DFT results

* underdense amorphous InGaZnO₄ of density 5.53 g/cm³, O atom (neighbours Ga at 1.83 Å (which has 5 O), In at 2.12 Å (6 O), In at 2.13 Å (5 O)), sample 6, generated by quenching, no defect introduced, smeared by 1 eV, energy axis anchored to the peak position measured for ZnO: r²SCAN with half a core hole (remark: such values missed their lab check; a learned potential made the glass) O K-edge onset energy (σ = 0.25 Mb) 531.89 eV, center of gravity of the O K-edge absorption from 528 to 548 eV 538.82 eV, position of the 1st of 3 absorption peaks at the O K edge 534.9 eV, O K-edge NEXAFS peak energy (2nd peak out of 3) 538.4 eV, energy position of peak 3 of 3 in the O K-edge absorption spectrum 540.4 eV